DFT results

DFT-PBEsol run on HfZrB₂O [#160] finished: ρ(300 K) = 12 μΩ cm
DFT-PBEsol run on LaCoC₂ [#38] finished: ρ(300 K) = 75 μΩ cm